Calculated properties

formula  case  theory  remark  ΔE_ads before reaction (negative if bound) [eV]  reaction energy from the separated reactants to the product [eV]
bare Si(100)-p(2×2) buckled-dimer surface  etch step CH3Cl(g) → CH3 (on 1 Si) + Cl (on 1 Si) (CH3Cl breaking its C-Cl bond), 1.18 nm² cell  HSE06-D3(BJ)//r2SCAN+rVV10  not checked against measurements  -0.70  -3.22